Q: What does HSE06 on r2SCAN geometries give for a Zn atom (neighbours O at 1.87, 1.91, 1.93 and 2.24 Å; nearest metal Zn at 2.94 Å; 4.67 Å from the defect) at an O vacancy (charge +1; the missing O was bonded to 2 Ga and 2 Zn; nearest metals Ga at 1.8 Å, Zn at 2.2 Å, Zn at 2.4 Å, Ga at 3.0 Å and Zn at 3.1 Å) in amorphous mixed oxide of indium, gallium and zinc in the atomic proportions 1:3:6 (remark: not checked against measurements; a learned potential made the glass; it may ionize in a larger cell; the isotropic part lacks core polarization; this form is never the stable one in HSE06)?
A: The isotropic ⁶⁷Zn hyperfine coupling constant is 32.0 MHz, the ⁶⁷Zn HFC tensor principal value of least magnitude is 31.1 MHz, the intermediate-magnitude principal value of the ⁶⁷Zn hyperfine tensor is 31.3 MHz and the principal ⁶⁷Zn HFCC (largest in magnitude) is 33.7 MHz.

Q: What does HSE06 on r2SCAN geometries give for a Zn atom (neighbours O at 1.87, 1.89 and 1.90 Å; nearest metal In at 2.99 Å; 2.36 Å from the defect) at an O vacancy holding one H (charge 0; as H on metal; the missing O was bonded to 2 In and 1 Zn; nearest metals In at 1.9 Å, In at 2.2 Å, Zn at 2.4 Å, Ga at 3.4 Å and Ga at 3.6 Å) in a-InGaZnO4 (remark: not checked against measurements; a learned potential made the glass; it may ionize in a larger cell; the isotropic part lacks core polarization; this form is never the stable one in HSE06)?
A: The isotropic ⁶⁷Zn hyperfine coupling constant is 55.1 MHz, the ⁶⁷Zn HFC tensor principal value of least magnitude is 49.0 MHz, the intermediate-magnitude principal value of the ⁶⁷Zn hyperfine tensor is 51.7 MHz and the principal ⁶⁷Zn HFCC (largest in magnitude) is 64.6 MHz.

Q: What does LAK on r2SCAN geometries give for a Zn atom (neighbours O at 1.93, 1.97 and 2.03 Å; nearest metal Zn at 2.89 Å; 1.68 Å from the defect) with the most spin in its sphere at an O vacancy (charge +1; the missing O was bonded to 1 In and 3 Zn; nearest metals Zn at 1.7 Å, Zn at 1.9 Å, In at 2.1 Å, Zn at 2.5 Å and Ga at 3.6 Å) in amorphous mixed oxide of indium, gallium and zinc in the atomic proportions 1:1:4 (remark: not checked against measurements; a learned potential made the glass; it may ionize in a larger cell; the isotropic part lacks core polarization; this form is never the stable one in HSE06)?
A: The isotropic ⁶⁷Zn hyperfine coupling constant is 234 MHz, the ⁶⁷Zn HFC tensor principal value of least magnitude is 223 MHz, the intermediate-magnitude principal value of the ⁶⁷Zn hyperfine tensor is 228 MHz and the principal ⁶⁷Zn HFCC (largest in magnitude) is 251 MHz.

Q: What does HSE06 on r2SCAN geometries give for a Zn atom (neighbours O at 1.91, 1.94, 1.98 and 2.00 Å; nearest metal Zn at 2.92 Å; 4.99 Å from the defect) at an O vacancy (charge +1; the missing O was bonded to 2 Ga and 1 Zn; nearest metals Ga at 1.8 Å, Zn at 2.2 Å, Ga at 2.9 Å, Zn at 2.9 Å and Ga at 3.2 Å) in amorphous Ga-Zn mixed oxide with a molar Ga-to-Zn ratio of 1:1 (remark: not checked against measurements; a learned potential made the glass; the isotropic part lacks core polarization; this form is never the stable one in HSE06)?
A: The isotropic ⁶⁷Zn hyperfine coupling constant is 12.6 MHz, the ⁶⁷Zn HFC tensor principal value of least magnitude is 11.5 MHz, the intermediate-magnitude principal value of the ⁶⁷Zn hyperfine tensor is 11.8 MHz and the principal ⁶⁷Zn HFCC (largest in magnitude) is 14.4 MHz.

Task: estimate the HSE06 on r2SCAN geometries result for a Zn atom (neighbours O at 1.91, 1.91 and 1.92 Å; nearest metal Zn at 3.08 Å; 2.05 Å from the defect) at an O vacancy (charge +1; the missing O was bonded to 2 In, 1 Ga and 1 Zn; nearest metals Zn at 2.1 Å, In at 2.2 Å, In at 2.3 Å, Ga at 2.5 Å and In at 3.3 Å) in amorphous mixed oxide of indium, gallium and zinc in the atomic proportions 1:2:1 (remark: not checked against measurements; a learned potential made the glass; the isotropic part lacks core polarization; this form is never the stable one in HSE06).
Answer: isotropic ⁶⁷Zn hyperfine coupling constant 131 MHz, ⁶⁷Zn HFC tensor principal value of least magnitude 122 MHz, intermediate-magnitude principal value of the ⁶⁷Zn hyperfine tensor 124 MHz and principal ⁶⁷Zn HFCC (largest in magnitude) 145 MHz

Task: estimate the r2SCAN result for a Zn atom (neighbours O at 1.93, 1.94, 2.00 and 2.29 Å; nearest metal Zn at 2.91 Å; 1.99 Å from the defect) at an O vacancy (charge +1; the missing O was bonded to 1 Ga and 3 Zn; nearest metals Ga at 1.6 Å, Zn at 2.0 Å, Zn at 2.2 Å, Zn at 2.3 Å and Zn at 3.2 Å) in amorphous Ga-Zn mixed oxide with a molar Ga-to-Zn ratio of 1:2 (remark: not checked against measurements; a learned potential made the glass; the isotropic part lacks core polarization; this form is never the stable one in HSE06).
Answer: isotropic ⁶⁷Zn hyperfine coupling constant 24.3 MHz, ⁶⁷Zn HFC tensor principal value of least magnitude 20.3 MHz, intermediate-magnitude principal value of the ⁶⁷Zn hyperfine tensor 21.7 MHz and principal ⁶⁷Zn HFCC (largest in magnitude) 30.8 MHz

Task: estimate the r2SCAN result for a Zn atom (neighbours O at 1.95, 1.96 and 1.97 Å; H at 1.75 and 1.85 Å; nearest metal Zn at 3.01 Å; 1.75 Å from the defect) at an O vacancy holding two H (charge +1; as two H on metals; the missing O was bonded to 4 Zn; nearest metals Zn at 1.8 Å, Zn at 1.9 Å, Zn at 1.9 Å, Zn at 2.1 Å and Ga at 3.5 Å) in amorphous mixed oxide of indium, gallium and zinc in the atomic proportions 5:1:6 (remark: a learned potential made the glass; the structure isn't a minimum in HSE06; the isotropic part lacks core polarization; this form is never the stable one in HSE06).
Answer: isotropic ⁶⁷Zn hyperfine coupling constant -47.8 MHz, ⁶⁷Zn HFC tensor principal value of least magnitude -32.3 MHz, intermediate-magnitude principal value of the ⁶⁷Zn hyperfine tensor -53.9 MHz and principal ⁶⁷Zn HFCC (largest in magnitude) -57.3 MHz

Q: What does LAK on r2SCAN geometries give for a Zn atom (neighbours O at 1.89, 1.98, 2.03 and 2.06 Å; H at 1.98 Å; nearest metal Zn at 2.95 Å; 1.98 Å from the defect) at interstitial H (charge 0; as H on metal; nearest metals Zn at 1.8 Å, Zn at 2.0 Å, In at 2.3 Å, In at 3.0 Å and Zn at 3.1 Å) in amorphous In-Zn oxide (In:Zn = 1:3) (remark: a learned potential made the glass; the structure isn't a minimum in HSE06; the isotropic part lacks core polarization; this form is never the stable one in HSE06)?
A: The isotropic ⁶⁷Zn hyperfine coupling constant is -31.1 MHz, the ⁶⁷Zn HFC tensor principal value of least magnitude is -23.7 MHz, the intermediate-magnitude principal value of the ⁶⁷Zn hyperfine tensor is -31.8 MHz and the principal ⁶⁷Zn HFCC (largest in magnitude) is -37.8 MHz.

Task: estimate the r2SCAN result for a Zn atom (neighbours O at 1.92, 1.98, 2.01, 2.22 and 2.41 Å; nearest metal Ga at 2.93 Å; 2.65 Å from the defect) at interstitial H (charge 0; as H on metal; nearest metals Zn at 1.8 Å, Zn at 1.8 Å, Zn at 2.7 Å, Zn at 2.9 Å and Zn at 2.9 Å) in amorphous Ga-Zn oxide (Ga:Zn = 1:5) (remark: a learned potential made the glass; the isotropic part lacks core polarization; this form is never the stable one in HSE06).
Answer: isotropic ⁶⁷Zn hyperfine coupling constant -7.6 MHz, ⁶⁷Zn HFC tensor principal value of least magnitude -7.4 MHz, intermediate-magnitude principal value of the ⁶⁷Zn hyperfine tensor -7.6 MHz and principal ⁶⁷Zn HFCC (largest in magnitude) -7.7 MHz

Task: estimate the r2SCAN result for a Zn atom (neighbours O at 1.92, 1.99 and 2.06 Å; nearest metal Zn at 2.99 Å; 1.9 Å from the defect) at an O vacancy (charge +1; the missing O was bonded to 4 Zn; nearest metals Zn at 1.8 Å, Zn at 1.9 Å, Zn at 2.0 Å, Zn at 2.5 Å and Zn at 3.2 Å) in amorphous In-Zn mixed oxide with a molar In-to-Zn ratio of 1:5 (remark: not checked against measurements; a learned potential made the glass; the isotropic part lacks core polarization; this form is never the stable one in HSE06).
Answer: isotropic ⁶⁷Zn hyperfine coupling constant 117 MHz, ⁶⁷Zn HFC tensor principal value of least magnitude 109 MHz, intermediate-magnitude principal value of the ⁶⁷Zn hyperfine tensor 112 MHz and principal ⁶⁷Zn HFCC (largest in magnitude) 132 MHz

Q: What does r2SCAN give for a Zn atom (neighbours O at 1.99, 2.03, 2.05 and 2.07 Å; H at 1.71 Å; nearest metal Zn at 2.91 Å; 1.71 Å from the defect) at interstitial H (charge 0; as H on metal; nearest metals Zn at 1.7 Å, Zn at 1.7 Å, Ga at 2.7 Å, Zn at 3.1 Å and In at 3.2 Å) in amorphous mixed oxide of indium, gallium and zinc in the atomic proportions 1:1:2 (remark: a learned potential made the glass; the structure isn't a minimum in HSE06; the isotropic part lacks core polarization; this form is never the stable one in HSE06)?
A: The isotropic ⁶⁷Zn hyperfine coupling constant is -28.9 MHz, the ⁶⁷Zn HFC tensor principal value of least magnitude is -16.5 MHz, the intermediate-magnitude principal value of the ⁶⁷Zn hyperfine tensor is -26.0 MHz and the principal ⁶⁷Zn HFCC (largest in magnitude) is -44.1 MHz.

Task: estimate the r2SCAN result for a Zn atom (neighbours O at 1.96, 1.96, 2.11 and 2.28 Å; nearest metal Zn at 2.74 Å; 1.66 Å from the defect) at an O vacancy (charge +1; the missing O was bonded to 1 In, 1 Ga and 1 Zn; nearest metals Zn at 1.7 Å, Ga at 1.9 Å, In at 2.6 Å, Ga at 3.0 Å and Ga at 3.0 Å) in amorphous mixed oxide of indium, gallium and zinc in the atomic proportions 1:3:2 (remark: not checked against measurements; a learned potential made the glass; the isotropic part lacks core polarization; this form is never the stable one in HSE06).
Answer: isotropic ⁶⁷Zn hyperfine coupling constant 143 MHz, ⁶⁷Zn HFC tensor principal value of least magnitude 136 MHz, intermediate-magnitude principal value of the ⁶⁷Zn hyperfine tensor 139 MHz and principal ⁶⁷Zn HFCC (largest in magnitude) 154 MHz